Computed values

## barium palladium carbide BaPdC3 in P6/mmm, no. 191
DFT-PBEsol results
energy of formation: -0.26 eV per atom

## IPtTe in Pmmn, no. 59
r2SCAN+rVV10 results
energy of formation: -0.34 eV per atom

## potassium chromium thorium sulfide KCrThS4 in I4mm, no. 107
r2SCAN+rVV10 results
density-of-states mass of the electrons: 0.57 mₑ
electron mass in the lightest direction: 0.23 mₑ
electron mass in the heaviest direction: 24.64 mₑ
electrons' distance to the next band at their edge: 0.14 eV
density-of-states mass of the holes: 2.20 mₑ
hole mass in the lightest direction: 0.45 mₑ

## Rb-Pt compound RbPt2 in Fd-3m, no. 227
DFT-r2SCAN results
net moment: 0.00 μB per atom

## La in R-3m
isotropic Eliashberg theory in PBEsol results
superconducting temperature by isotropic Eliashberg theory: 8.1 K
measured: La (phase not stated): superconducting temperature = 5.9 K (one of two values listed)

## cesium rubidium tin oxide CsRbSn2O3 in R-3m, no. 166
DFT-HSE06 results
calculated least direct gap: 1.83 eV
density: 4.69 g/cm³
energy above competing phases: 8 meV/atom

## Ta-Ga compound Ta7Ga in Im-3m, no. 229
DFT-r2SCAN results
energy of formation: -0.05 eV per atom

## B1 lithium hydride
r2SCAN+rVV10 results
net moment: 0.00 μB per atom

## Y-Pt-In compound YPtIn2 in Cmcm, no. 63
DFT-r2SCAN results
density: 9.70 g/cm³
energy above competing phases: -5 meV/atom
cohesive energy: 4.54 eV/atom
states at Fermi level: 0.36 per eV per atom

## sodium cobalt gold oxide NaCo2AuO4 in P-3m1, no. 164
r2SCAN+U results
energy of formation: -1.20 eV per atom

## mercury oxide (HgO) in Cmcm, no. 63
r2SCAN+rVV10 results
energy of formation: -0.40 eV per atom
measured: HgO (Pnma): formation enthalpy = -90.8 kJ/mol, or -0.471 eV/atom (298 K)

## Dy3Sc2S6 in C2/m
DFT-r2SCAN results
remark: 4f moments left out
net moment: 0.00 μB per atom

## Li2WO4·H2O in P1, no. 1
DFT-r2SCAN results
net moment: 0.00 μB per atom

## sodium metagermanate (Na2GeO3) in Cmc21, no. 36
G0W0 with spin-orbit coupling results
calculated band gap: 6.33 eV

## CLu4N2Sn in P3m1, no. 156
DFT-PBE results
density: 10.43 g/cm³
energy above competing phases: 52 meV/atom
cohesive energy: 5.89 eV/atom
states at Fermi level: 0.16 per eV per atom

## Rb2AgVS4 in Fddd
r2SCAN+rVV10 results
net moment: 0.00 μB per atom

## Li10PbSi2O10 in C2/m
DFT-r2SCAN results
remark: or more
electron mass in the heaviest direction: 50 mₑ
hole mass in the heaviest direction: 50 mₑ

## strontium zinc hydride SrZnH in Pnma, no. 62
r2SCAN+rVV10, for the best-conducting or the mean polarisation results
remark: above a zero of ε1 at 2.43 eV that is too damped to count
energy of the lowest plasmon for the best-conducting or the mean polarisation: 9.20 eV

## Mg3NSi in Pm-3m, no. 221
r2SCAN+rVV10 results
density: 2.55 g/cm³
energy above competing phases: 180 meV/atom
cohesive energy: 3.46 eV/atom
states at Fermi level: 0.43 per eV per atom

## ordered ZnGe0.5Si0.5As2 in I-4, no. 82
r2SCAN+rVV10 results
hole mass in the heaviest direction: 0.37 mₑ
holes' distance to the next band at their edge: 0.08 eV
electrons' least distance to the next band, among the states near their edge: 0.56 eV
holes' least distance to the next band, among the states near their edge: 0.01 eV

## LiYSe2 in R3m
DD-r2SCANH with spin-orbit coupling results
calculated band gap: 1.68 eV

## BaPtSn3 in Pm-3m
DFT-r2SCAN results
width of the hyperbolic range of photon energy: 0.00 eV
least plasma energy over polarisations: 4.55 eV
contrast of the reflectance between polarisations at 532 nm: 0 points

## AsGeLiTe in Pca21, no. 29
DFT-r2SCAN results
calculated least direct gap: 1.55 eV

## palladium mercury selenide Pd5HgSe in P4/mmm, no. 123, wavelength: 633, thickness: 10
DFT-PBEsol results
chroma C*: 6
share of sunlight that a flat surface absorbs: 36 %
transmittance of daylight through a film 10 nm thick: 23 %
width of the hyperbolic range of photon energy: 0.00 eV
contrast of the reflectance between polarisations at 633 nm: 1 points
mean absorption of a small sphere in water from 400 to 700 nm: 17.8 μm² per μm³